First-principles data

TiIr [P4/mmm] was studied in r2SCAN (remark: metallic, and in good metals electrons carry most of the heat), where its bulk-to-shear modulus ratio equals 2.72, its speed of longitudinal sound waves equals 5.23 km s⁻¹, its transverse speed of sound equals 2.60 km s⁻¹, its mean sound velocity v_m equals 2.91 km s⁻¹, its Debye temperature equals 353 K and its minimum lattice thermal conductivity equals 0.96 W/mK.
Within r2SCAN+rVV10, C3H14FGe2InN2O7 [P-1] is found to have a bulk-to-shear modulus ratio of 1.96, a speed of longitudinal sound waves of 4.12 km s⁻¹, a transverse speed of sound of 2.27 km s⁻¹, a mean sound velocity v_m of 2.53 km s⁻¹, a Debye temperature of 359 K and a minimum lattice thermal conductivity of 1.1 W/mK.
Within r2SCAN, Na4P4O12·4H2O [P-1] is found to have a bulk-to-shear modulus ratio of 1.98, a speed of longitudinal sound waves of 4.78 km s⁻¹, a transverse speed of sound of 2.63 km s⁻¹, a mean sound velocity v_m of 2.93 km s⁻¹, a Debye temperature of 387 K and a minimum lattice thermal conductivity of 1.1 W/mK.
Within r2SCAN, Ti2Co2PdAl5 intermetallic [P4/mbm] (remark: metallic, and in good metals electrons carry most of the heat) is found to have a bulk-to-shear modulus ratio of 2.53, a speed of longitudinal sound waves of 6.55 km s⁻¹, a transverse speed of sound of 3.33 km s⁻¹, a mean sound velocity v_m of 3.73 km s⁻¹, a Debye temperature of 459 K and a minimum lattice thermal conductivity of 1.3 W/mK.